Calculated properties

r2SCAN gives an O atom (bonded to 1 In, 1 Ga and 1 Zn; 3.17 Å from the defect) at an O vacancy holding one H (charge +1; as H on metal; the missing O was bonded to 2 In and 2 Zn; nearest metals In at 2.2 Å, Zn at 2.3 Å, Zn at 3.2 Å, In at 3.3 Å and Ga at 3.5 Å) in a-InGaZnO4 at a low density of 5.24 g/cm³ (remark: such values missed their lab check; a learned potential made the glass; includes a lasting rearrangement of the glass) a C_Q (e²qQ/h) of ¹⁷O of 5.79 MHz and a quadrupolar asymmetry parameter ηQ of 0.15.